Calculated properties

zinc-blende Si$_{0.5}$Ge$_{0.5}$, $\mathrm{Cu_{Si}}$ defect, an ordered alloy, net spin 1 μB at charge 0 and 0 μB at charge -1 by HISS (remark: the spin is unsure; a lower electronic state was found; such values missed their lab check) -> emission FWHM at 0 K for hole capture in charge state -1 0.07 eV
bare monoclinic WO3(001), ordered monolayer of the carboxylic acid C7HF5O2 (R-COOH → RCOO* + H*, R = pentafluorophenyl, H* on a surface anion), 1.84 molecules per nm², 1 per cell by rev-vdW-DF2 (remark: this kind of calculation missed its lab check; protons moved, so the layer isn't quite the equation's product) -> SAM thickness (uncoated surface's top atom to molecules' top atom, H atoms excluded) 4.4 Å
otherwise H-covered Si(110), band of the scissor of AsH2 bonded to Ge (one mode per cell) at the reacting site after the step AsH3(g) → AsH2* + H* (at two bonded surface atoms (bare Ge and bare Ge)), 1.3 nm² cell by r²SCAN+rVV10 (remark: not checked against measurements; the product may have lower forms) -> I$_{IR}$ per cell (E ⊥ surface) 0.0 km/mol
SiH$_{2}$Cl$_{2}$* → SiH$_{2}$Cl* + Cl* on a NiSi(111) slab (Ni/Si-terminated) with a preadsorbed Cp coverage of 1.9 nm⁻², 1.54 nm² cell by harmonic transition-state theory on rev-vdW-DF2 (remark: this method missed its lab check on clean surfaces' barriers; getting through the layer probably has a higher barrier; only an estimate, as no saddle converged) -> log10 of the backward rate constant in site⁻¹ s⁻¹ at 300 °C and unit coverages -1.1, common logarithm of the reaction probability per surface collision from the gas phase at 300 °C, layer blocking not included -0.7
decomposition of SiH$_{3}$N(CH$_{3}$)$_{2}$* to SiH$_{2}$N(CH$_{3}$)$_{2}$* + H* over silicon-terminated tetragonal WSi$_{2}$(112) with preadsorbed tungsten (18.5 atoms/nm²), 1.24 nm² cell by harmonic transition-state theory on r²SCAN+rVV10//rev-vdW-DF2 (remark: the same calculation in rev-vdW-DF2 missed its lab check on clean surfaces' barriers; a pose with a barely broken bond is lower; an adsorbed state may be short-lived; it may split as it lands; the saddle has no imaginary mode on a rigid slab; the layer is metastable; may be too fast, as any rise to the separated fragments isn't counted) -> log10 of the forward rate constant in s⁻¹ at 200 °C 11.3, log10 of the forward rate constant in s⁻¹ at 300 °C 11.6, log10 of the forward rate constant in s⁻¹ at 400 °C 11.8
amorphous ternary oxide containing indium and gallium in a mole ratio of 2 to 1, In atom (bonded to 6 O at 2.10 to 2.46 Å), defect-free, quenched sample 6 by HSE06 on r²SCAN geometries (remark: such values missed their lab check, which had only other elements; a learned potential made the glass) -> C_Q(¹¹⁵In) 256 MHz
reaction Rh(MeCp)(chd)* → Rh(cyclo[C(CH2)CHCHCHCH])(chd)* + H* on Rh(111) precovered with 7.6 CO per nm², 1.57 nm² cell, chd: 1,3-cyclohexadiene by r²SCAN+rVV10//rev-vdW-DF2 (remark: the same calculation in rev-vdW-DF2 missed its lab check on clean surfaces' barriers; the slab's lower magnetic state isn't used) -> barrier height from the adsorbed reactant to the transition state 0.29 eV, transition-state energy relative to that on the clean surface, both referenced to the gas phase -0.90 eV
Ti(cyclo[CCHCHCHCH])* dissociation on Si/Ti-terminated Ti$_{5}$Si$_{3}$(0001) (yielding Ti* + cyclo[CCHCHCHCH]*) by r²SCAN+rVV10//rev-vdW-DF2 (remark: this method puts whole depositions too far uphill; run without spin, with rev-vdW-DF2's change with spin added; the program warned about an electronic state) -> energy change of the surface reaction, each species adsorbed on its own 0.43 eV
monoclinic HfO2 [P21/c], Ca on Hf's site next to interstitial Cu, in its lowest form at each charge by hybrid DFT (HSE06) (remark: the supercell may bias an open shell's anisotropy; not checked against measurements) -> (0/-1) charge transition level above the VBM at -1.5% hydrostatic volume change 3.100 eV, (0/-1) charge transition level above the VBM at +1.5% hydrostatic volume change 3.043 eV, CTL (0/-1) referenced to the valence band edge, -2% in-plane biaxial strain on (001) 3.109 eV, CTL (0/-1) referenced to the valence band edge, +2% in-plane biaxial strain on (001) 3.007 eV, defect level E(0/-1) − E$_{v}$, uniaxially stressed along [100] to -1% strain 3.059 eV, defect level E(0/-1) − E$_{v}$, uniaxially stressed along [100] to +1% strain 3.078 eV
Hf(cyclo[C(CH2)CHCHCHCH])(MeCp) adsorbed on Hf/N-terminated HfN(100) by optB88-vdW//rev-vdW-DF2 (remark: the same calculation in rev-vdW-DF2 missed its lab check; an adsorbate's ring lies on the surface, and has nearly left its metal) -> reaction energy of formation from solid hafnium, gaseous CH$_{4}$ and gaseous H$_{2}$ 9.14 eV
a-In–Ga–Zn–O with cation ratio In:Ga:Zn = 1:4:1, Ga atom (bonded to 4 O; 3.41 Å from the defect) at an O vacancy holding one H (charge -1; as H on metal; the missing O was bonded to 1 In, 1 Ga and 1 Zn; nearest metals Zn at 2.2 Å, Ga at 2.2 Å, In at 2.5 Å, Ga at 2.8 Å and Zn at 3.1 Å) by HSE06 on r²SCAN geometries (remark: such values missed their lab check; a learned potential made the glass; it may ionize in a larger cell; metals trap two of the electrons, and in HSE06 such forms are almost never as stable as charge +1) -> ⁷¹Ga quadrupolar coupling constant C_Q -17.3 MHz
parallel-plate capacitor of wurtzite-type Al$_{0.67}$Sc$_{0.33}$N(0001) with both Mo(110) plates grounded, 8 cation planes thick, ordered alloy with zigzag chains of the rarer cation, bcc Mo strained to fit the film, abrupt single-domain model, with 1 N removed and 1 O added for each outermost cation at its top interface, polarized toward the top interface by r²SCAN+rVV10 (remark: not checked against measurements) -> E$_{z}$ in the film (+z along the out-of-plane polarization) 0.1 MV/cm
amorphous ternary oxide containing indium and gallium in a mole ratio of 1 to 2, O atom (of those within 4 Å) whose 1s level changes most at an O vacancy (charge +2) by r²SCAN with a full core hole (remark: such values missed their lab check; a learned potential made the glass; some sites include a lasting rearrangement of the glass) -> O K-edge XAS onset energy averaged over 37 sites (at a cross section of 0.25 Mb, broadened by 1 eV, aligned to the experimental ZnO peak) 532.25 eV, min E$_{onset}$ of the O K edge (37 sites, σ$_{abs}$ = 0.25 Mb, broadening 1 eV, aligned to exp. ZnO peak) 530.62 eV, 37-site maximum of the O K-shell photoabsorption threshold E$_{th}$ (0.25 Mb crossing, 1 eV smearing, calibrated to the experimental ZnO peak position) 533.22 eV, 1σ dispersion in the onset position of the oxygen K absorption edge over 37 sites 0.59 eV, onset energy E$_{onset}$ of the O K absorption edge at 0.25 Mb (average of the 8 sites with a first coordination shell of 3 Ga, 1 eV broadening, calibrated against the measured ZnO peak) 532.83 eV, O K-edge absorption onset averaged over the 5 sites bonded to 2 In and 1 Ga (0.25 Mb threshold, 1 eV broadening, calibrated to the measured ZnO peak) 531.28 eV
HfO$_{2}$ on In$_{3}$GaZn$_{2}$O$_{8}$ (both amorphous), Ga atom (bonded to 4 O at 1.85 to 1.89 Å and 1 F at 2.17 Å; bonded to the added F; 3.6 Å into the amorphous In3GaZn2O8 from the interface) at an O vacancy with added F (charge +1; 2.8 Å into the amorphous In3GaZn2O8 from the interface) in a stack by r²SCAN ΔSCF on HSE06 geometries (remark: atoms' shifts narrowly missed their lab check; one small model of the interface) -> Ga 2p core-level shift (CLS) referenced to the same atom in the defect-free cell 0.56 eV
reaction of the silicon oxynitride model cluster Si(NH$_{2}$)$_{3}$-OSiH$_{3}$ with aqueous H$_{2}$PO$_{4}$⁻ to break the Si–O bond, 3 further explicit waters, etchant at 1 mol/L, associative path by B3LYP-D4/C-PCM (remark: this method missed its lab check; probably overstates the barrier, as another protonated group would leave first) -> G(top) − G(bottom) at 25 °C for the two points that set the ωB97M-V barrier 83.1 kJ/mol
aqueous reaction SiF3(CH=CH2) + H2O → CH2(=CH2) + SiF3(OH), undissociated molecules at 1 mol/L in pure water, no explicit solvent by DLPNO-CCSD(T)/CBS//B3LYP-D4 plus ωB97M-V/SMD solvation (remark: checked against only a few measurements) -> Gibbs free energy of reaction at 25 °C -94.3 kJ/mol
Si$_{2}$N$_{2}$O, N primary knock-on atom (PKA), sinoite structure, axes c < b < a, bonded to 3 Si, 200-atom cell at 0 K, kicked about 3° off the line of one of its bonds, towards that neighbour, 3° from pointing at a bonded neighbour, 167° from the c axis, on a line that passes 0.1 Å from the Si atom 1.7 Å ahead, one trajectory after a recoil of 74 eV by r²SCAN molecular dynamics -> residual N vacancy count 1, residual O vacancy count 0.00, residual Si vacancy count 0.00, final N$_{int}$ + N$_{off}$-site + N$_{antisite}$ 3, number of same-species replacements 1, final distance of the primary recoil atom from its original lattice site 2.9 Å
metal–ferroelectric–metal stack (P4mm PbZr$_{0.5}$Ti$_{0.5}$O$_{3}$ (001) film, IrO$_{2}$ (101) electrodes with O termination, short-circuited), 11 cation planes thick, ending in (Zr,Ti)O2, ordered alloy, rutile IrO2 strained to fit the film, abrupt single-domain model by r²SCAN+rVV10 (remark: this method missed its lab check; the electrode is strained by up to 5.9%; an electrode reconstructed; includes any change in the interface's bonding) -> Δφ$_{Bn}$ on switching P from pointing toward the electrode to pointing away from it 1.15 eV, eff. screening length 0.088 Å
W [Im$\bar{3}$m], Sn solute atom at the (110) surface, unreconstructed, with the step along [1-11], on the vicinal (5 4 -1) surface with terraces 11.6 Å wide, one Sn per 8.2 Å of step, with Sn in place of a top-layer W atom at the step's foot by DFT (PBEsol) (remark: the guest largely left this site as it relaxed; converged only to about 0.04 eV) -> change in work function (Φ − Φ$_{clean}$) 0.03 eV
amorphous ternary oxide containing indium and zinc in a mole ratio of 1 to 3, O atom (neighbours Zn at 1.90 Å (which has 4 O), Zn at 1.95 Å (4 O), Zn at 1.97 Å (4 O), Zn at 2.05 Å (4 O)), defect-free, quenched sample 7, 1 eV broadening, energy scale calibrated to ZnO's measured peak by r²SCAN with a full core hole (remark: not checked against measurements; a learned potential made the glass) -> O K-edge absorption cross section at the 1st of 2 peaks 1.00 Mb, absolute height of the 2nd of 2 peaks in the oxygen K-edge absorption spectrum 0.58 Mb
α-AlF$_{3}$ (01$\bar{1}$2) surface with one additional AlF$_{3}$ unit on it, reaction Al* + CH3CN(g) → Al(CH3CN)* at the added Al atom (originally bonded to 5 F), 1.92 nm² cell by r²SCAN+rVV10 (remark: not checked against measurements; a state may be metastable) -> energy of reaction for ligand uptake -0.81 eV
amorphous ternary oxide containing indium and zinc in a mole ratio of 5 to 1, Zn atom (bonded to 4 O at 1.95 to 2.05 Å), defect-free, quenched sample 7 by DFT (r2SCAN) (remark: such values missed their lab check; a learned potential made the glass) -> C_Q(⁶⁷Zn) 20.9 MHz, η$_{Q}$ 0.18
ZrC [Fm-3m], in shear on (111) along [11-2], other stresses relaxed by RPBE (remark: the same calculation in r2SCAN missed its lab check; in r2SCAN an instability sets in before the peak) -> ideal shear strength τ$_{max}$ (first peak of true stress vs. strain) 44.7 GPa
the reaction MoO2I2* + H* → MoO2I* + HI* on Mo(321) precovered with 10.8 H per nm², 1.11 nm² cell by harmonic transition-state theory on r²SCAN+rVV10//rev-vdW-DF2 (remark: the same calculation in rev-vdW-DF2 missed its lab check on clean surfaces' barriers; the layer rearranges into a higher form than its reference, and a lower one may exist; it may split as it lands; the path's real top is probably higher; only an estimate, as no saddle converged; may be too fast, as any rise to the separated fragments isn't counted) -> log10 of the forward rate coefficient in s⁻¹ per surface site at 200 °C, for unit coverages of the reactants -10.2, log10 of the forward rate coefficient in s⁻¹ per surface site at 300 °C, for unit coverages of the reactants -6.0, log10 of the forward rate coefficient in s⁻¹ per surface site at 400 °C, for unit coverages of the reactants -3.0
H-covered Ge(001)-2×1, reaction GeCl2(g) + H* → GeHCl2* (insertion in a surface bond) at a surface Ge atom, 2.56 nm² cell by transition-state theory on RPBE//r²SCAN+rVV10 (remark: not checked against measurements) -> log10 of the reaction rate per free site in s⁻¹ from the gas at 1 Torr and 300 °C -9.8, log10 of the reaction rate per free site in s⁻¹ from the gas at 1 Torr and 400 °C -8.1, log10 of the reaction rate per free site in s⁻¹ from the gas at 1 Torr and 500 °C -6.8
rock salt Al0.75Sc0.25N with Zn on 4.17% of the cation sites and Zr on 4.17% of the cation sites, stress-free, one quasi-random Al32Sc12Zr2Zn2N48 cell by r²SCAN+rVV10 -> average effective coordination number of Al 5.9, average length of bonds to Al 2.066 Å, average effective coordination number of Sc 5.9, average length of bonds to Sc 2.163 Å, average effective coordination number of Zn 5.8, average length of bonds to Zn 2.189 Å
Si$_{2}$Cl$_{6}$* on Si-terminated CoSi$_{2}$(111) at a preadsorbed EtCp coverage of 2.7 nm⁻², 1.49 nm² cell by RPBE//rev-vdW-DF2 (remark: the same calculation in rev-vdW-DF2 missed its lab check on clean surfaces; the clean surface's cell may differ in width) -> shift in adsorption energy vs. the clean surface (positive if weaker) 0.00 eV
a-SiO$_{2}$ (4.1 OH/nm²), band of the antisymmetric Hf-O stretch of O bonded to C and Hf (mixed with the O-C stretch of CH3 bonded to O; one mode per cell) at the reacting site before the step O-H* + O-Hf(OMe)3* → (O)2Hf(OMe)2* + MeOH (earlier: Hf(OMe)4 monomer binds at O-H and loses OMe as MeOH), 1.5 nm² cell by DFT (PBEsol) (remark: such values missed their lab check in r2SCAN+rVV10; one small patch, and a learned potential made the glass; less sure, as it couples to atoms that were held) -> harmonic wavenumber 494 cm-1
AlTi$_{2}$N [P6$_{3}$/mmc], manganese diffusing interstitially by optB86b-vdW on r²SCAN geometries (remark: not checked against measurements) -> migration energy in the (001) plane 0.24 eV, solution energy at the highest saddle point, relative to bulk Mn 2.64 eV
the gas-phase dissociative ionization e⁻ + Se(tBu)2 → Se(tBu) + tBu⁺ + 2 e⁻ by CCSD(T)//ωB97X-D3(BJ) (remark: not checked against measurements) -> 0 K thermochemical limit for the reaction 9.26 eV
ordered Hf$_{0.5}$Zr$_{0.5}$O$_{2}$ [Pc], $\mathrm{Ti_{Hf}}$ defect, net spin 1 μB at charge -1 and 2 μB at charge -2 by hybrid DFT (HSE06) (remark: such barriers missed their lab check, and real ones can be far lower) -> ΔE$_{b}$ for electron capture, q = -1 (classical, from potential energy curves along the configuration coordinate) 0.03 eV, ΔE$_{b}$ for e⁻ capture (Marcus), initial charge state -1 0.04 eV
clean Cu(111), C atom (bonded to 3 H and O; one of 4 alike) of intact adsorbed Ge(OMe)4, coverage 1.14 per nm² by r²SCAN+rVV10 (remark: at best metastable, as a reacted form is lower) -> shortest C-H bond distance 1.09 Å, longest C–H bond length 1.10 Å, d(C–O) 1.42 Å, height relative to the topmost heavy atom of the surface before adsorption 4.9 Å